First-principles data

La6PtSe3S2 (P-1); vdW-DF-cx; average DOS within approximately ±0.4 eV of the Fermi level: 0.613 states/eV per atom
La4Ni3O8 (I4/mmm); PBEsol+DMFT; largest long-lived d-shell local moment in the paramagnetic state: 0.491 Bohr magnetons; max. instantaneous d moment: 1.062 Bohr magnetons
IrNi5 (Amm2); DFT (r2SCAN); average DOS within approximately ±0.4 eV of the Fermi level: 1.283 states/eV per atom; spin polarization P close to the Fermi level: -63.95 %; highest spin moment of any atom: 0.895 Bohr magnetons
NbV5MoMn (Amm2); BEEF-vdW; average DOS within approximately ±0.4 eV of the Fermi level: 1.124 states/eV per atom
Ba2SrB2O6 (C2/m); DFT-PBEsol; Debye temperature ΘD from the average sound velocity: 353.4 K
VMnRuCo(110) slab (F-43m), 4.1 Å thin film; DFT (r2SCAN) (remark: doubtful); net spin moment: 1.10 μB per atom
Tl2PdCl3Br (Amm2), Cd_Tl defect, 1-in-8 replacement; hybrid DFT (HSE06); ΔE_sub: 1.45 eV
L12 MnPt3 (Pm-3m); PBEsol+DMFT; largest long-lived d-shell local moment in the paramagnetic state: 3.901 Bohr magnetons; max. instantaneous d moment: 4.016 Bohr magnetons
Co8Ga (I4/mmm); hybrid DFT (HSE06); average DOS within approximately ±0.4 eV of the Fermi level: 0.419 states/eV per atom; spin polarization P close to the Fermi level: -48.10 %; highest spin moment of any atom: 1.916 Bohr magnetons
TaW6 (R-3); DFT (r2SCAN); unit-cell edge length a: 11.89 angstrom; lattice constant c: 2.766 angstrom; density: 18.88 g cm⁻³; average distance from each atom to its closest neighbor: 2.737 angstrom; separation of the closest pair of atoms: 2.733 angstrom
BaPtP2 (P2/m), neutral P vacancy, 32-atom cell, from the pure elements; vdW-DF2 (remark: doubtful: it includes the strain energy of another functional's geometry); formation energy E_f: 1.36 eV
Mg4IrPtAl2 (P-6m2), (11-20) surface, 6.5 Å film; SG4 (remark: doubtful); average DOS within approximately ±0.2 eV of the Fermi level: 0.523 states/eV per atom